First-principles data

With rev-vdW-DF2, we obtain for the CH3CHOH adsorbate on Mo(110) precovered with acetylacetonate (acac) at an areal density of 2.3 nm⁻² (1.75 nm² cell, acac: acetylacetonate) (remark: the layer has a lower arrangement that the search missed) a shortest adsorbate-to-substrate C–Mo bond distance of 2.27 Å, a shortest adsorbate-to-substrate H–Mo bond distance of 2.07 Å, a shortest adsorbate-to-substrate O–Mo bond distance of 2.27 Å, a maximum C–H bond distance in the adsorbate of 1.15 Å, a length of the C–C bond in the adsorbed state of 1.53 Å and an adsorbate C–O bond length of 1.52 Å.